With r²SCAN, we obtain for orthorhombic Rh1 Ru1 V6 [Cmmm, No. 65] an ε2 at 3 eV excluding the intraband (Drude) term of 29 and an ε2 at 5 eV excluding the intraband (Drude) term of 10.